Computed values

Within r²SCAN+rVV10, hexagonal NbN(10$\bar{1}$2)/ZnAl$_{2}$Te$_{4}$(100) (remark: this method failed a lab check: work of separation) is found to have a work of separation (WoS) of 1.99 J/m^2.
NiAl(111)/AgCuS(100) was studied in r²SCAN+rVV10 (remark: this method failed a lab check: work of separation), where its work of separation (WoS) equals 2.09 J/m^2.
Within HSE06 + SOC, Al$_{x}$Ga$_{1-x}$As (x = 0.125)/Al$_{0.9375}$Ga$_{0.0625}$As$_{0.6875}$P$_{0.3125}$ on a (001) GaAs substrate is found to have a band offset CBM(Al$_{0.9375}$Ga$_{0.0625}$As$_{0.6875}$P$_{0.3125}$) − CBM(Al$_{0.125}$Ga$_{0.875}$As) of -0.0864 eV, a band offset VBM(Al$_{0.125}$Ga$_{0.875}$As) − VBM(Al$_{0.9375}$Ga$_{0.0625}$As$_{0.6875}$P$_{0.3125}$) of 0.571 eV, a computed energy gap of Al$_{0.125}$Ga$_{0.875}$As of 1.44 eV and a computed energy gap of Al$_{0.9375}$Ga$_{0.0625}$As$_{0.6875}$P$_{0.3125}$ of 1.92 eV.
TmNiSb(110)/GaAs(110) was studied in r²SCAN+rVV10, where its work of separation (WoS) equals 1.39 J/m^2, its d$_{min}$ (film–substrate) equals 2.39 Å and its interfacial dipole energy equals -0.818 eV.
Within r²SCAN+rVV10, TaRu(101)/WP$_{2}$(010) is found to have a work of separation (WoS) of 2.96 J/m^2, a d$_{min}$ (film–substrate) of 2.28 Å and a V$_{CPD}$ of -0.325 eV.
P4/mmm FePt(001) on Fd-3m Ge(100) was studied in r²SCAN+rVV10 with HSE06 band edges (remark: this method failed a lab check: a barrier's change between two metals on one substrate), where its E$_{c}$ − E$_{F}$ at the interface equals 0.581 eV and its E$_{F}$ − E$_{v}$ at the interface equals 0.0902 eV.
Within r²SCAN+rVV10 with HSE06 band edges, the TiN(100)/1L-GeS junction (remark: this method failed a lab check: a barrier's change between two contacts, against spectra) is found to have an E$_{c}$ − E$_{F}$ at the interface of 0.323 eV and an E$_{F}$ − E$_{v}$ at the interface of 2.08 eV.
PtSn$_{2}$(111) on top of CaMg$_{2}$N$_{2}$(0001) was studied in r²SCAN+rVV10 with HSE06 band edges (remark: this method failed a lab check: a barrier's change between two metals on one substrate), where its E$_{c}$ − E$_{F}$ at the interface equals 2.13 eV and its E$_{F}$ − E$_{v}$ at the interface equals 1.18 eV.
Within r²SCAN+rVV10 with HSE06 band edges, HfGeO$_{4}$(001) covered by CdTe(100) is found to have a band offset VBM(CdTe) − VBM(HfGeO$_{4}$) of 3.64 eV and a band offset CBM(CdTe) − CBM(HfGeO$_{4}$) of -1.31 eV.
Pr$_{2}$O$_{2}$S(01$\bar{1}$1)/Si(100) was studied in r²SCAN+rVV10, where its d$_{min}$ (film–substrate) equals 1.70 Å and its interfacial dipole energy equals -2.05 eV.
Within r2SCAN, NbSi2 on BeTe(110) is found to have an interfacial energy σ of 1.49 J/m^2.
GaAs0.875Sb0.125/Al0.75Ga0.25As0.6875Sb0.3125 on GaAs(001) was studied in HSE06 + SOC, where its band offset CBM(Al$_{0.75}$Ga$_{0.25}$As$_{0.6875}$Sb$_{0.3125}$) − CBM(GaAs$_{0.875}$Sb$_{0.125}$) equals 0.205 eV, its band offset VBM(GaAs$_{0.875}$Sb$_{0.125}$) − VBM(Al$_{0.75}$Ga$_{0.25}$As$_{0.6875}$Sb$_{0.3125}$) equals 0.0777 eV, its computed energy gap of GaAs$_{0.875}$Sb$_{0.125}$ equals 1.06 eV and its computed energy gap of Al$_{0.75}$Ga$_{0.25}$As$_{0.6875}$Sb$_{0.3125}$ equals 1.34 eV.
Within r²SCAN+rVV10, FePt(100)/Bi$_{2}$Te$_{2}$S(0001) (remark: this method failed a lab check: work of separation) is found to have a work of separation (WoS) of 1.57 J/m^2.
Within HSE06 + SOC, In0.375Al0.625Sb/GaAs0.125Sb0.875 on GaSb(001) is found to have a band offset CBM(GaAs$_{0.125}$Sb$_{0.875}$) − CBM(In$_{0.375}$Al$_{0.625}$Sb) of -0.606 eV, a band offset VBM(In$_{0.375}$Al$_{0.625}$Sb) − VBM(GaAs$_{0.125}$Sb$_{0.875}$) of -0.136 eV, a computed energy gap of In$_{0.375}$Al$_{0.625}$Sb of 1.18 eV and a computed energy gap of GaAs$_{0.125}$Sb$_{0.875}$ of 0.438 eV.
Within HSE06 + SOC, In$_{x}$Ga$_{1-x}$P (x = 0.375)/AlAs on a (001) In$_{0.0625}$Ga$_{0.9375}$P substrate is found to have a band offset CBM(AlAs) − CBM(In$_{0.375}$Ga$_{0.625}$P) of -0.375 eV, a band offset VBM(In$_{0.375}$Ga$_{0.625}$P) − VBM(AlAs) of 0.0468 eV, a computed energy gap of In$_{0.375}$Ga$_{0.625}$P of 1.99 eV and a computed energy gap of AlAs of 1.67 eV.
Within r²SCAN+rVV10 with HSE06 band edges, TiAl(110) on top of RuSb$_{2}$(010) (remark: this method failed a lab check: a barrier's change between two metals on one substrate) is found to have an E$_{c}$ − E$_{F}$ at the interface of -0.131 eV and an E$_{F}$ − E$_{v}$ at the interface of 0.653 eV.